Computed values

| Formula | Space group | System | Method | Result |
|---|---|---|---|---|
| cubic TiS2 | Fd-3m | - | r²SCAN | a 9.815 Å |
| α-WO3 | P4/ncc | In incorporated on the W sublattice (In_W), 12.5% In-doped | r²SCAN | a 5.394 Å; c 7.901 Å; mean dopant-site bond length (CN = 5) 2.060 Å; atomic volume change ΔΩ/Ω_0 6.176 % |